DFT results

DFT (r2SCAN) gives cleavage along the (100) plane of columbium (Nb) in Im$\bar{3}$m, No. 229 (cleaved between atomic layers spaced 1.65 Å apart) (remark: not checked against measurements) a work of cleavage into two relaxed (1×1) surfaces of 4.92 J/m2, a rigid decohesion energy (sum over both surfaces, no relaxation) of 5.36 J/m2, a peak tensile stress in unrelaxed cleavage of 29.4 GPa, a separation δ at maximum traction of 0.8 Å and a rigid separation energy per cut bond of 0.61 eV.

RPBE on rescaled r²SCAN geometries gives cleavage along the (111) plane of titanium disilicide (TiSi$_2$) in Fddd, No. 70 (C54, lattice parameters b < a < c, cleaved between adjacent Si planes spaced 0.28 Å apart) (remark: not checked against measurements) a work of cleavage into two relaxed (1×1) surfaces of 2.87 J/m2.

RPBE on rescaled r²SCAN geometries gives cleavage along the (111) plane of columbium carbide (NbC) in Fm$\bar{3}$m, No. 225 (cleavage between adjacent C and Nb planes spaced 1.29 Å apart) (remark: not checked against measurements) a work of cleavage into two relaxed (1×1) surfaces of 7.51 J/m2, a rigid decohesion energy (sum over both surfaces, no relaxation) of 8.72 J/m2 and a maximum traction under rigid separation (estimated at the r2SCAN peak-traction opening) of 59.7 GPa.

PBEsol on rescaled r²SCAN geometries predicts that cleavage along the (110) plane of zinc monoselenide (ZnSe) in F$\bar{4}$3m, No. 216 (separated between two adjacent mixed Zn–Se layers, originally 2.00 Å apart) (remark: not checked against measurements) has a work of cleavage into two relaxed (1×1) surfaces of 0.827 J/m2, a rigid decohesion energy (sum over both surfaces, no relaxation) of 1.564 J/m2 and a maximum traction under rigid separation (estimated at the r2SCAN peak-traction opening) of 11.3 GPa.

RPBE on rescaled r²SCAN geometries predicts that (111) cleavage through a layer of substitutional W on Al sites in aluminium (Al) in Fm$\bar{3}$m, No. 225 (1 W per 4 primitive in-plane unit cells (planar density 3.63 × 10¹⁴ cm⁻²), electrically neutral cell, fracture plane between layers initially 2.30 Å apart) (remark: not checked against measurements) has a relaxed work of separation W$_{sep}$ (both surfaces combined) of 1.842 J/m2.

optB88-vdW on rescaled r²SCAN+rVV10 geometries predicts that cleavage along the (0001) plane of diantimony tritelluride (Sb$_2$Te$_3$) in R$\bar{3}$m, No. 166 (tetradymite structure, cut between atomic planes 2.98 Å apart, with Te outermost on both sides) (remark: not checked against measurements) has a work of cleavage into two relaxed (1×1) surfaces of 0.378 J/m2, a rigid decohesion energy (sum over both surfaces, no relaxation) of 0.378 J/m2 and a σ$_{max}$ in rigid decohesion (estimated at the r2SCAN+rVV10 peak-traction opening) of 1.42 GPa.

r²SCAN on rescaled PBEsol geometries gives cleavage along the (100) plane of elemental iron (Fe) in Im$\bar{3}$m, No. 229 (cleaved between atomic layers spaced 1.39 Å apart) (remark: not checked against measurements) a work of cleavage into two relaxed (1×1) surfaces of 4.76 J/m2, a rigid decohesion energy (sum over both surfaces, no relaxation) of 4.79 J/m2 and a maximum traction under rigid separation (estimated at the PBEsol peak-traction opening) of 32.8 GPa.

DFT (r2SCAN) gives cleavage along the (0001) plane of tungsten monocarbide (WC) in P$\bar{6}$m2, No. 187 (WC structure, interlayer spacing of 1.42 Å at the cleavage plane before separation, one face C-terminated and the other W-terminated) (remark: not checked against measurements) a work of cleavage into two relaxed (1×1) surfaces of 9.97 J/m2, a rigid decohesion energy (sum over both surfaces, no relaxation) of 12.40 J/m2, a peak tensile stress in unrelaxed cleavage of 98.8 GPa, a separation δ at maximum traction of 0.55 Å and a rigid separation energy per cut bond of 1.89 eV.

r²SCAN+rVV10 on r²SCAN geometries predicts that cleavage along the (111) plane of copper (Cu) in Fm$\bar{3}$m, No. 225 (cleaved between atomic layers spaced 2.06 Å apart) (remark: not checked against measurements) has a work of cleavage into two relaxed (1×1) surfaces of 3.72 J/m2, a rigid decohesion energy (sum over both surfaces, no relaxation) of 3.74 J/m2 and a maximum traction under rigid separation (estimated at the r2SCAN peak-traction opening) of 24.1 GPa.

PBEsol on rescaled r²SCAN geometries predicts that cleavage along the (110) plane of barium difluoride (BaF$_2$) in Fm$\bar{3}$m, No. 225 (fluorite-type structure, with a stepped cut in a cell of 4.38 × 12.39 Å) (remark: not checked against measurements) has an ideal work of separation to form two relaxed surfaces in the most favorable configuration found with r2SCAN of 0.818 J/m2.

DFT-PBEsol predicts that (0001) cleavage through a layer of substitutional Al on Co sites in cobalt metal (Co) in P6$_3$/mmc, No. 194 (1 Al per 4 primitive in-plane unit cells (planar density 4.78 × 10¹⁴ cm⁻²), electrically neutral cell, fracture plane between layers initially 1.98 Å apart) (remark: not checked against measurements) has a relaxed work of separation W$_{sep}$ (both surfaces combined) of 4.65 J/m2.

PBEsol on rescaled r²SCAN geometries gives cleavage along the (10$\bar{1}$0) plane of aluminium nitride (AlN) in P6$_3$mc, No. 186 (wurtzite phase, interplanar distance 1.79 Å at the cut, each surface terminated by Al and N) (remark: not checked against measurements) a work of cleavage into two relaxed (1×1) surfaces of 4.70 J/m2, a rigid decohesion energy (sum over both surfaces, no relaxation) of 5.67 J/m2 and a maximum traction under rigid separation (estimated at the r2SCAN peak-traction opening) of 42.1 GPa.

r²SCAN+rVV10 on r²SCAN geometries gives cleavage on the (111) plane of TiN in Fm-3m (with a stepped cut in a cell of 5.98 × 5.98 Å at 60°) (remark: not checked against measurements; r2SCAN probably overstates the clean faces' magnetism) an ideal work of separation to form two relaxed surfaces in the most favorable configuration found with r2SCAN of 6.35 J/m2.

PBEsol on rescaled r²SCAN geometries predicts that cleavage along the (211) plane of nickel monoaluminide (NiAl) in Pm$\bar{3}$m, No. 221 (separated between two adjacent mixed Ni–Al layers, originally 1.17 Å apart) (remark: not checked against measurements) has a work of cleavage into two relaxed (1×1) surfaces of 4.40 J/m2, a rigid decohesion energy (sum over both surfaces, no relaxation) of 4.68 J/m2 and a maximum traction under rigid separation (estimated at the r2SCAN peak-traction opening) of 27.6 GPa.

DFT (r2SCAN) predicts that cleavage along the (110) plane of aluminium arsenide (AlAs) in F$\bar{4}$3m, No. 216 (separated between two adjacent mixed Al–As layers, originally 2.01 Å apart) (remark: not checked against measurements) has a work of cleavage into two relaxed (1×1) surfaces of 1.72 J/m2, a rigid decohesion energy (sum over both surfaces, no relaxation) of 2.76 J/m2, a peak tensile stress in unrelaxed cleavage of 17.5 GPa, a separation δ at maximum traction of 0.66 Å and a rigid separation energy per cut bond of 1.96 eV.

r²SCAN+rVV10 on r²SCAN geometries predicts that cleavage along the (01$\bar{1}$2) plane of aluminum(III) oxide (Al$_2$O$_3$) in R$\bar{3}$c, No. 167 (corundum phase, O termination on both faces, interlayer spacing 1.35 Å at the cleavage plane) (remark: not checked against measurements) has a work of cleavage into two relaxed (1×1) surfaces of 4.37 J/m2, a rigid decohesion energy (sum over both surfaces, no relaxation) of 5.47 J/m2 and a maximum traction under rigid separation (estimated at the r2SCAN peak-traction opening) of 44.4 GPa.

DFT (r2SCAN) predicts that the L12 Al3Sc(111) / about 10 Å of melt-quenched TiN / L12 Al3Sc(111) junction (lowest-energy of 3 small cells, bottom to top, close-packed rows parallel, twin-related leads) (remark: this method missed its lab check; a learned potential made the glass; the film has reacted with the leads; the parted faces rebuild; it has moments that may be an artifact) has a work of separation after relaxation at the weakest rigid cleavage plane of 2.27 J/m2.

DFT (r2SCAN) gives cleavage along the (111) plane of carbon (C) in Fd$\bar{3}$m, No. 227 (interlayer spacing 1.54 Å at the cleavage plane, 2.52 Å × 4.36 Å reconstruction cell) (remark: not checked against measurements) an ideal work of separation to form two relaxed surfaces in the most favorable configuration found with r2SCAN of 7.59 J/m2.

DFT (r2SCAN) predicts that cleavage along the (311) plane of titanium(IV) carbide (TiC) in Fm$\bar{3}$m, No. 225 (cut between atomic planes 0.65 Å apart, with C outermost on one side and Ti on the other, reconstructed in a cell of 5.30 × 6.12 Å at 107°) (remark: not checked against measurements; may depend on the slab's thickness; r2SCAN probably overstates the clean faces' magnetism) has an ideal work of separation to form two relaxed surfaces in the most favorable configuration found with r2SCAN of 5.44 J/m2.

HSE06 on r²SCAN geometries gives cleavage on the (100) plane of HfO2 in P21/c (baddeleyite structure, axes a < b < c, β = 100°, cut between atomic planes 0.72 Å apart, with O outermost on both sides) (remark: not checked against measurements) a work of cleavage into two relaxed (1×1) surfaces of 3.63 J/m2.

PBEsol on rescaled r²SCAN geometries predicts that cleavage along the (110) plane of metallic silver (Ag) in Fm$\bar{3}$m, No. 225 (cleaved between atomic layers spaced 1.45 Å apart) (remark: not checked against measurements) has a work of cleavage into two relaxed (1×1) surfaces of 2.38 J/m2, a rigid decohesion energy (sum over both surfaces, no relaxation) of 2.44 J/m2 and a maximum traction under rigid separation (estimated at the r2SCAN peak-traction opening) of 14.4 GPa.

HSE06 on r²SCAN geometries gives cleavage on the (111) plane of CeO2 in Fm-3m (fluorite-type structure, cut between atomic planes 1.57 Å apart, with O outermost on both sides) (remark: not checked against measurements) a work of cleavage into two relaxed (1×1) surfaces of 1.653 J/m2.

RPBE on rescaled r²SCAN geometries predicts that cleavage along the (111) plane of zirconium(IV) carbide (ZrC) in Fm$\bar{3}$m, No. 225 (stepped cleavage, 6.66 × 6.66 Å surface cell, γ = 60°) (remark: not checked against measurements; may depend on the slab's thickness) has an ideal work of separation to form two relaxed surfaces in the most favorable configuration found with r2SCAN of 4.81 J/m2.

RPBE on rescaled r²SCAN geometries predicts that cleavage along the (01$\bar{1}$2) plane of beryllium (Be) in P6$_3$/mmc, No. 194 (cleaved between atomic layers spaced 0.44 Å apart) (remark: not checked against measurements) has a work of cleavage into two relaxed (1×1) surfaces of 4.17 J/m2, a rigid decohesion energy (sum over both surfaces, no relaxation) of 4.39 J/m2 and a maximum traction under rigid separation (estimated at the r2SCAN peak-traction opening) of 36.5 GPa.